Simulation summary

[DFT-r2SCAN] YLuO3 [P-3m1]: calculated energy gap = 4.75 eV